Compound & Space group & Case & Method & Remark & top zone-centre optical mode [cm⁻¹] \\
\hline
N2SeS2O2 & C2/c & - & LDA & without LO-TO splitting & 1179 \\
Ta2Nb3VN6 & P-6m2, No. 187 & - & PBEsol & without LO-TO splitting & 674 \\
chromium diboride & P63/mmc, No. 194 & - & SevenNet-l3i5 (machine-learned potential) & without LO-TO splitting & 992 \\
SrCu4P2 & R-3m, No. 166 & - & PBEsol & without LO-TO splitting & 298 \\
α-cadmium sulfate & - & under an applied pressure of 4 GPa & PBEsol & without LO-TO splitting & 1136 \\
LiNi2P2 & I4/mmm & +3% biaxial strain in the (001) plane & SG4 & without LO-TO splitting & 485 \\
hexagonal magnesium diboride & - & - & r2SCAN & without LO-TO splitting & 709 \\
SrGa2S2Se2 & Cccm, No. 66 & - & HSE12 & without LO-TO splitting & 386 \\
Cu5Pb & R32, No. 155 & - & PBEsol & without LO-TO splitting & 213 \\
Sc2S & I4/mmm, No. 139 & - & r2SCAN & without LO-TO splitting & 297 \\
TiGaSi & Cmcm, No. 63 & -1.2% isotropic strain within the (001) plane & SevenNet-0 (machine-learned potential) & without LO-TO splitting & 311 \\
Sn4SSeTe2 & R-3m, No. 166 & - & PET-OMat-S (machine-learned potential) & without LO-TO splitting & 184 \\